First-principles data

Formula & Case & Method & Remark & Result \\
\hline
shorted metal-ferroelectric-metal structure of Pca2_1 HfO$_2$(001) with W(110) as top and bottom electrodes & abrupt single-domain model, 10 cation planes across the film, bcc W lattice-matched to the film by strain, cubic fluorite as the polarization reference & r2SCAN+rVV10 & not checked against measurements & electric field in the film perpendicular to the interfaces (positive in the polarisation direction) 2.1 MV/cm \\
zero-bias junction of w-Ga$_{0.67}$Sc$_{0.33}$N(0001) with Rh-terminated RhAl(001) on both sides & 8 cation layers, cation-ordered alloy with the minority species in zigzag chains, CsCl-structured RhAl strained into lattice match with the film, sharp-interface monodomain model & r2SCAN+rVV10 & not checked against measurements & electric field in the film perpendicular to the interfaces (positive in the polarisation direction) -2.7 MV/cm \\
polar o-phase (Pca21) Hf$_{0.5}$Zr$_{0.5}$O$_2$(001) with RuAl(110) top and bottom contacts shorted together & 8 cation planes thick, ordered alloy, CsCl-type RuAl strained to fit the film, abrupt single-domain model, polarization counted from cubic fluorite, with 1 O removed for each outermost cation at its top interface, polarized away from the top interface & r2SCAN+rVV10 & not checked against measurements & electric field in the film perpendicular to the interfaces (positive in the polarisation direction) 1.5 MV/cm \\
MFM capacitor at 0 V (ferroelectric: Pca21 HfO$_2$ (111), both electrodes: Pd (111)) & 6-cation-layer monodomain film, abrupt interfaces, face-centered cubic palladium strained to match, cubic fluorite as the polarization reference & PBEsol on r2SCAN+rVV10 geometries & not checked against measurements & electric field in the film perpendicular to the interfaces (positive in the polarisation direction) -1.1 MV/cm \\
shorted metal-ferroelectric-metal structure of Pca2_1 Hf$_{0.5}$Zr$_{0.5}$O$_2$(001) with Mo(110) as top and bottom electrodes & 8 cation planes thick, ordered alloy, bcc Mo strained to fit the film, single domain, polarization counted from cubic fluorite, with Si in place of all the outermost cations at its top interface, polarized toward the top interface & r2SCAN+rVV10 & not checked against measurements; an interface reacted & electric field in the film perpendicular to the interfaces (positive in the polarisation direction) -3.1 MV/cm \\
shorted metal-ferroelectric-metal structure of Pca2_1 ZrO$_2$(111) with Ru(0001) as top and bottom electrodes & 6 cation planes thick, hcp Ru strained to fit the film, abrupt single-domain model, polarization counted from cubic fluorite, with 1/2 O removed for each outermost cation at its top interface, polarized toward the top interface & PBEsol on r2SCAN+rVV10 geometries & not checked against measurements & electric field in the film perpendicular to the interfaces (positive in the polarisation direction) -0.8 MV/cm \\
short-circuited Cr(001)/wurtzite AlN(0001)/Cr(001) capacitor & t$_{FE}$ = 8 cation layers, Cr (bcc) strained to the FE, abrupt interfaces, single domain & r2SCAN+rVV10 & not checked against measurements; sensitive to spin & electric field in the film perpendicular to the interfaces (positive in the polarisation direction) 0.0 MV/cm \\
shorted metal-ferroelectric-metal structure of Pca2_1 HfO$_2$(001) with Re(0001) as top and bottom electrodes & 8-cation-layer monodomain film, sharp interfaces, hcp Re electrodes strained to the film lattice, P referenced to cubic fluorite & RPBE on r2SCAN+rVV10 geometries & not checked against measurements; the electrode is strained by up to 5.3% & electric field in the film perpendicular to the interfaces (positive in the polarisation direction) 7.3 MV/cm \\
a shorted capacitor of polar (Pca21) Hf0.5Zr0.5O2 (001) between HfN(001) electrodes & 8 cation planes thick, ordered alloy, rock-salt HfN strained to fit the film, abrupt single-domain model, polarization counted from cubic fluorite & LDA on r2SCAN+rVV10 geometries & not checked against measurements; the film became distorted at an interface & electric field in the film perpendicular to the interfaces (positive in the polarisation direction) -5.2 MV/cm \\
zero-bias junction of w-Al$_{0.67}$Sc$_{0.33}$N(0001) with Ti-terminated TiN(111) on both sides & 8 cation planes thick, ordered alloy with zigzag chains of the rarer cation, rock-salt TiN strained to fit the film, single domain, with 1/3 F added for each outermost cation at its top interface, polarized away from the top interface & PBEsol on r2SCAN+rVV10 geometries & not checked against measurements; the electrode is strained by up to 5.6%; an interface reacted; a band edge is near the Fermi level in r2SCAN+rVV10, so carriers may spill into the film & electric field in the film perpendicular to the interfaces (positive in the polarisation direction) 8.2 MV/cm \\
wurtzite Zn$_{0.67}$Mg$_{0.33}$O(0001) capacitor with Zr-terminated ZrB$_2$(0001) electrodes under short-circuit boundary conditions & film of 8 cation planes, ordered alloy, rarer cation arranged in zigzag chains, ZrB$_2$ in the AlB$_2$ structure strained in-plane to the film, one polarization domain & PBEsol on r2SCAN+rVV10 geometries & not checked against measurements; an interface reacted; sensitive to the k-mesh; carriers spilled into the film in r2SCAN+rVV10, so barriers and fields reflect a pinned band edge, not the interface & electric field in the film perpendicular to the interfaces (positive in the polarisation direction) 4.0 MV/cm \\
short-circuited Pt(111)/wurtzite AlN(0001)/Pt(111) capacitor & 8 cation planes thick, fcc Pt strained to fit the film, single domain, with 1/3 O added for each outermost cation at its top interface, polarized away from the top interface & LDA on r2SCAN+rVV10 geometries & not checked against measurements; an electrode reconstructed; an interface reacted & electric field in the film perpendicular to the interfaces (positive in the polarisation direction) 0.6 MV/cm \\
a shorted capacitor of polar (Pca21) Hf0.5Zr0.5O2 (111) between Ru(0001) electrodes & 6 cation planes thick, ordered alloy, hcp Ru strained to fit the film, abrupt single-domain model, polarization counted from cubic fluorite, with Mo in place of the metal of the electrode's first plane at its top interface, polarized away from the top interface & r2SCAN+rVV10 & not checked against measurements & electric field in the film perpendicular to the interfaces (positive in the polarisation direction) 5.9 MV/cm \\
a shorted capacitor of polar (Pca21) Hf0.5Zr0.5O2 (001) between O-ended RuO2(100) electrodes & 8 cation planes thick, ordered alloy, rutile RuO2 strained to fit the film, abrupt single-domain model, polarization counted from cubic fluorite, with 1/2 N added for each outermost cation at its top interface, polarized toward the top interface & PBEsol on r2SCAN+rVV10 geometries & not checked against measurements; sensitive to spin & electric field in the film perpendicular to the interfaces (positive in the polarisation direction) -1.7 MV/cm \\
a shorted capacitor of wurtzite AlN (0001) between Ti-ended TiN(111) electrodes & 8 cation planes thick, rock-salt TiN strained to fit the film, abrupt single-domain model, with 1/3 N added for each outermost cation at its top interface, polarized toward the top interface & RPBE on r2SCAN+rVV10 geometries & not checked against measurements & electric field in the film perpendicular to the interfaces (positive in the polarisation direction) 4.8 MV/cm \\
a shorted capacitor of wurtzite Al0.86B0.14N (0001) between Ti(0001) electrodes & 8 cation planes thick, ordered alloy with zigzag chains of the rarer cation, hcp Ti strained to fit the film, single domain & r2SCAN+rVV10 & not checked against measurements; an electrode reconstructed; an interface reacted & electric field in the film perpendicular to the interfaces (positive in the polarisation direction) 0.0 MV/cm \\
zero-bias junction of w-Al$_{0.86}$Sc$_{0.14}$N(0001) with N-terminated NbN(111) on both sides & thickness: 8 cation planes, alloy ordering: zigzag chains of the minority cation, electrodes: B1 NbN strained to the film, domain state: single & r2SCAN+rVV10 & not checked against measurements; an electrode reconstructed; an interface reacted & electric field in the film perpendicular to the interfaces (positive in the polarisation direction) -3.3 MV/cm \\
a shorted capacitor of tetragonal (P4mm) KNbO3 (001) between NbO2-ended SrNbO3(001) electrodes & 17 cation planes thick, ending in KO, cubic perovskite SrNbO3 strained to fit the film, started as one domain, polarity named as it started & r2SCAN+rVV10 & not checked against measurements; the film split into two opposed domains, so its polarization and field are only means; sensitive to the k-mesh; carriers spilled into the film in r2SCAN+rVV10, so barriers and fields reflect a pinned band edge, not the interface; rough, as the potential in the film isn't linear & electric field in the film perpendicular to the interfaces (positive in the polarisation direction) 0.0 MV/cm \\
ferroelectric o-phase (Pca21) Hf$_{0.5}$Zr$_{0.5}$O$_2$ (001) layer between two grounded Ti-terminated TiN (111) contacts & thickness 8 cation planes, ordered alloy, NaCl-type TiN strained to the film, abrupt single-domain model, cubic fluorite as the polarization reference, top interface with 1/2 additional N per outermost cation, polarization down (away from the top) & r2SCAN+rVV10 & not checked against measurements; the film became distorted at an interface & electric field in the film perpendicular to the interfaces (positive in the polarisation direction) -4.7 MV/cm \\
short-circuited V/KNbO$_3$/V heterostructure (tetragonal P4mm film, all layers (001)-oriented) & 17 cation planes thick, ending in KO, bcc V strained to fit the film, started as one domain, polarity named as it started & LDA on r2SCAN+rVV10 geometries & not checked against measurements; the electrode is strained by up to 5.8%; the film split into two opposed domains, so its polarization and field are only means; sensitive to the k-mesh; carriers spilled into the film in r2SCAN+rVV10, so barriers and fields reflect a pinned band edge, not the interface; rough, as the potential in the film isn't linear & electric field in the film perpendicular to the interfaces (positive in the polarisation direction) 0.0 MV/cm \\
MFM capacitor at 0 V (ferroelectric: Pca21 Hf$_{0.5}$Zr$_{0.5}$O$_2$ (111), both electrodes: Rh (111)) & single-domain ordered-alloy film of 10 cation layers, abrupt interfaces, fcc-Rh coherently strained to the film, cubic fluorite as the polarization reference & PBEsol on r2SCAN+rVV10 geometries & not checked against measurements & electric field in the film perpendicular to the interfaces (positive in the polarisation direction) 0.3 MV/cm \\
a shorted capacitor of tetragonal (P42/nmc) ZrO2 (100) between Ni(001) electrodes & 8 cation planes thick, clamped to the polar phase's lattice, pseudocubic indices, fourfold axis in the plane along the polar phase's long axis, fcc Ni strained to fit the film, abrupt single-domain model & PBEsol on r2SCAN+rVV10 geometries & not checked against measurements & electric field across the film thickness (magnitude) 0.0 MV/cm \\
shorted metal-ferroelectric-metal structure of Pca2_1 Hf$_{0.5}$Zr$_{0.5}$O$_2$(001) with W(110) as top and bottom electrodes & 8 cation layers thick, ordered alloy, bcc W strained to match the film, abrupt interfaces, single domain, polarization relative to cubic fluorite, 1/2 extra N per outermost cation at the top interface, P pointing away from that interface & PBEsol on r2SCAN+rVV10 geometries & not checked against measurements & electric field in the film perpendicular to the interfaces (positive in the polarisation direction) 1.7 MV/cm \\
a shorted capacitor of polar (Pca21) Hf0.5Zr0.5O2 (001) between TaN(001) electrodes & 8 cation planes thick, ordered alloy, rock-salt TaN strained to fit the film, abrupt single-domain model, polarization counted from cubic fluorite & r2SCAN+rVV10 & not checked against measurements; the electrode is strained by up to 6.9% & electric field in the film perpendicular to the interfaces (positive in the polarisation direction) -2.9 MV/cm \\
zero-bias junction of w-Zn$_{0.67}$Mg$_{0.33}$O(0001) with Al-terminated CoAl(001) on both sides & film of 8 cation planes, ordered alloy, rarer cation arranged in zigzag chains, CoAl in the CsCl structure strained in-plane to the film, one polarization domain & PBEsol on r2SCAN+rVV10 geometries & not checked against measurements; an interface reacted; sensitive to the k-mesh; carriers spilled into the film in r2SCAN+rVV10, so barriers and fields reflect a pinned band edge, not the interface & electric field in the film perpendicular to the interfaces (positive in the polarisation direction) -1.2 MV/cm \\
short-circuited Pd(001)/wurtzite AlN(0001)/Pd(001) capacitor & 8-cation-layer film, fcc Pd electrodes strained to the film's lattice, monodomain, sharp interfaces & LDA on r2SCAN+rVV10 geometries & not checked against measurements & electric field in the film perpendicular to the interfaces (positive in the polarisation direction) -2.6 MV/cm \\
a shorted capacitor of wurtzite Al0.67Sc0.33N (0001) between Pt(111) electrodes & 8 cation planes thick, ordered alloy with zigzag chains of the rarer cation, fcc Pt strained to fit the film, single domain, with 1/3 O added for each outermost cation at its top interface, polarized toward the top interface & LDA on r2SCAN+rVV10 geometries & not checked against measurements; an interface reacted & electric field in the film perpendicular to the interfaces (positive in the polarisation direction) -3.7 MV/cm \\
short-circuited IrO$_2$(100)/Hf$_{0.5}$Zr$_{0.5}$O$_2$(001)/IrO$_2$(100) capacitor with O-terminated electrodes and monoclinic P21/c Hf$_{0.5}$Zr$_{0.5}$O$_2$ & 8 cation planes thick, ordered alloy, clamped to the polar phase's lattice, twofold axis a along the polar phase's long axis, rutile IrO2 strained to fit the film, abrupt single-domain model & r2SCAN+rVV10 & not checked against measurements & electric field across the film thickness (magnitude) 1.4 MV/cm \\
wurtzite ZnO(0001) capacitor with W-terminated WN(0001) electrodes under short-circuit boundary conditions & 8 cation planes thick, NiAs-type WN strained to fit the film, single domain & LDA on r2SCAN+rVV10 geometries & not checked against measurements; an interface reacted; carriers spilled into the film in r2SCAN+rVV10, so barriers and fields reflect a pinned band edge, not the interface & electric field in the film perpendicular to the interfaces (positive in the polarisation direction) -7.0 MV/cm \\
short-circuited Mo(110)/wurtzite Al$_{0.67}$Sc$_{0.33}$N(0001)/Mo(110) capacitor & 8 cation planes thick, ordered alloy with zigzag chains of the rarer cation, bcc Mo strained to fit the film, abrupt single-domain model, with 1/3 N removed for each outermost cation at its top interface, polarized toward the top interface & LDA on r2SCAN+rVV10 geometries & not checked against measurements & electric field in the film perpendicular to the interfaces (positive in the polarisation direction) -0.4 MV/cm \\
short-circuited Au/PbZr$_{0.5}$Ti$_{0.5}$O$_3$/Au heterostructure (tetragonal P4mm film, all layers (001)-oriented) & 16 cation planes thick, ending in (Zr,Ti)O2 below and PbO above, ordered alloy, fcc Au strained to fit the film, abrupt single-domain model, polarized away from the top interface & RPBE on r2SCAN+rVV10 geometries & not checked against measurements; sensitive to the k-mesh & electric field in the film perpendicular to the interfaces (positive in the polarisation direction) -5.0 MV/cm \\
ferroelectric o-phase (Pca21) ZrO$_2$ (001) layer between two grounded Ti-terminated TiN (111) contacts & 8 cation planes thick, rock-salt TiN strained to fit the film, abrupt single-domain model, polarization counted from cubic fluorite, with 1/2 H added for each outermost cation at its top interface, polarized toward the top interface & r2SCAN+rVV10 & not checked against measurements & electric field in the film perpendicular to the interfaces (positive in the polarisation direction) -1.5 MV/cm \\